- Na-Cu compound NaCu2 (space group P6/mmm): r2SCAN meta-GGA (remark: doubtful) avg. Fermi velocity v_F 10.06 10⁵ m/s
- B2 ZrRu (space group Pm-3m), pressure: 2 GPa: WC (remark: doubtful) avg. Fermi velocity v_F 6.305 10⁵ m/s
- titanium nitride TiN: r2SCAN meta-GGA (remark: doubtful) avg. Fermi velocity v_F 7.251 10⁵ m/s
- hafnium molybdenum nitride HfMoN2 (space group P-3m1), -3% biaxial strain in (10-10), no Poisson relaxation: PW91 (remark: doubtful) avg. Fermi velocity v_F 3.464 10⁵ m/s
- L12 PdAu3: DFT (PBE) avg. Fermi velocity v_F 8.035 10⁵ m/s, Drude plasma energy ħω_p averaged over directions 6.866 eV, (ρλ)_avg over directions 9.997 10⁻¹⁶ Ω m²
- gold thallium telluride AuTlTe2 (space group I-4m2), ε_biax = -1.5% in the (001) plane: DFT (PBEsol) avg. Fermi velocity v_F 6.643 10⁵ m/s, energy difference ΔE with respect to the unstrained lattice 1.790 meV per atom, average in-plane stress (tensile positive) -0.644 GPa
- Te (space group C2/m): r²SCAN+rVV10 avg. Fermi velocity v_F 5.600 10⁵ m/s
- Na-Pb compound NaPb (space group P4/mmm): LDA+SOC (remark: doubtful) avg. Fermi velocity v_F 8.158 10⁵ m/s
- Ag-Cu-Sn compound Ag2CuSn (space group P-6m2), at the lattice parameters of Pd2CuSn: DFT (PBE) (remark: doubtful) avg. Fermi velocity v_F 9.589 10⁵ m/s
- tin phosphide SnP (space group P63/mmc), B4-type starting model: DFT-LDA avg. Fermi velocity v_F 6.547 10⁵ m/s
- V-Mo-Ru compound V2MoRu (space group Fm-3m), pressure: 6 GPa: LDA (VWN)+SOC (remark: doubtful) avg. Fermi velocity v_F 2.972 10⁵ m/s
- palladium selenide PdSe (space group P63/mmc), uniaxially strained by -1% along [0001]: DFT (PBE) avg. Fermi velocity v_F 4.476 10⁵ m/s, energy difference ΔE with respect to the unstrained lattice 0.574 meV per atom, σ (uniaxial, tension positive) -1.016 GPa
- Sn-Pb compound SnPb3 (space group P3m1), pressure: 1.5 GPa: DFT-LDA avg. Fermi velocity v_F 4.489 10⁵ m/s
- In-Ag compound InAg3 (space group Fm-3m): DFT (PBEsol) (remark: doubtful) avg. Fermi velocity v_F 13.56 10⁵ m/s
- fcc Sn: DFT (PBE) (remark: doubtful) avg. Fermi velocity v_F 14.42 10⁵ m/s
- Sr-Cd-Ag compound SrCd2Ag (space group P4/mmm), at the lattice parameters of SrIn2Ag: PBE+D3(BJ) avg. Fermi velocity v_F 5.750 10⁵ m/s
- CdI2-type PdTe2: DFT-LDA (remark: doubtful) avg. Fermi velocity v_F 6.165 10⁵ m/s
- iron chloride FeCl2 (space group Fm-3m): DFT (PBE) (remark: not the ground state) avg. Fermi velocity v_F 0.437 10⁵ m/s, spin polarization near E_F -100 %, largest single-site spin moment (m_max) 3.425 μ_B [measured: FeCl2 (rhombohedral, R-3m): ordered moment 4.5 μB (for Fe, neutron diffraction)]
- tin titanium oxide SnTiO2 (space group R-3m): DFT-LDA avg. Fermi velocity v_F 4.622 10⁵ m/s
- EuGeSb2 (space group P3m1): DFT (PBEsol) avg. Fermi velocity v_F 2.532 10⁵ m/s, largest single-site spin moment (m_max) 6.691 μ_B
- TiAl (space group P4/nmm), -1.5% uniaxial strain along [100], other dimensions held: rSCAN (remark: doubtful) avg. Fermi velocity v_F 2.678 10⁵ m/s
- AuCu3-type ScIn3, at the lattice parameters of YIn3: WC (remark: doubtful) avg. Fermi velocity v_F 5.832 10⁵ m/s
- Lu-In compound LuIn3 (space group Pm-3m): r2SCAN meta-GGA (remark: doubtful) avg. Fermi velocity v_F 7.539 10⁵ m/s
- indium aluminum carbide InAlC (space group F-43m): optB88-vdW (remark: doubtful) avg. Fermi velocity v_F 10.19 10⁵ m/s
- LiAlPI (space group R3m): DFT-LDA avg. Fermi velocity v_F 2.858 10⁵ m/s
- InGaAsBi (space group P3m1), at the lattice parameters of InGaAsSb: PBEsol+D3(BJ) avg. Fermi velocity v_F 3.435 10⁵ m/s
- tantalum nitride TaN (space group P63/mmc), at the lattice parameters of MoN: DFT-LDA (remark: doubtful) avg. Fermi velocity v_F 4.947 10⁵ m/s
- Co-Fe compound CoFe (space group R-3m): DFT (PBEsol) avg. Fermi velocity v_F 2.712 10⁵ m/s, largest single-site spin moment (m_max) 2.358 μ_B [measured: CoFe (Pm-3m): ordered moment 2.9 μB (for Fe)]
- AgCuAl2 (space group P4mm), on the lattice of AgCuIn2: rev-vdW-DF2 (remark: doubtful) avg. Fermi velocity v_F 9.214 10⁵ m/s
- Al-Mo compound AlMo (space group Cmmm): r2SCAN meta-GGA (remark: doubtful) avg. Fermi velocity v_F 7.206 10⁵ m/s
- Mn2SSe (space group P3m1), ε_biax = +1.6% in the (10-10) plane: DFT (PBEsol) (remark: not the ground state) avg. Fermi velocity v_F 1.697 10⁵ m/s, largest single-site spin moment (m_max) 4.229 μ_B, energy difference ΔE with respect to the unstrained lattice 1.837 meV per atom, average in-plane stress (tensile positive) 0.999 GPa
- Ti-Mn-Ir compound Ti2MnIr (space group P4/mmm), at the lattice parameters of Ti2MnCo: DFT (PBE) (remark: doubtful) avg. Fermi velocity v_F 3.957 10⁵ m/s